Calculated properties

HgCd2S2Te (space group P3m1, #156), constrained to the HgZn2S2Te lattice; r2SCAN meta-GGA; average distance from each atom to its closest neighbor: 2.477 Å; mean Cd-site bond distance (CN = 4): 2.501 Å
CoAgCuAl (space group Pmmm), on the lattice of PtAgCuAl; r2SCAN meta-GGA; average distance from each atom to its closest neighbor: 2.640 Å; mean Co-site bond distance (CN = 12): 2.740 Å
cobalt(II) oxide (CoO) (space group F-43m, #216), noncollinear tetrahedral spin configuration; GGA-PBEsol; average distance from each atom to its closest neighbor: 1.884 Å
arsenic pentachloride (AsCl5) (space group P63/mmc, #194), constrained to the SbCl5 lattice; HSE06+D3; average distance from each atom to its closest neighbor: 2.167 Å; mean As-site bond distance (CN = 5): 2.173 Å
ZnGd3O (space group R-3m, #166), constrained to the MgGd3O lattice; GGA-PBEsol; average distance from each atom to its closest neighbor: 2.607 Å; mean Zn-site bond distance (CN = 12): 3.406 Å
1T-vanadium disulfide, (10-10) in-plane biaxial strain of -1.5%, no out-of-plane cell relaxation; r2SCAN+D3(BJ); average distance from each atom to its closest neighbor: 2.324 Å; shortest center-to-vertex distance in the V coordination polyhedron: 2.324 Å; d_max from V to its first coordination shell: 2.334 Å
aluminum diboride (AlB2) (space group P6/mmm, #191), [11-20]–[1-100] shear strain: +2.4%; r2SCAN meta-GGA; average distance from each atom to its closest neighbor: 1.931 Å; shortest center-to-vertex distance in the Al coordination polyhedron: 2.364 Å; d_max from Al to its first coordination shell: 2.393 Å
NaCl (space group R3m), on the lattice of AgCl; GGA-PBEsol; average distance from each atom to its closest neighbor: 2.545 Å; mean Na-site bond distance (CN = 4): 2.548 Å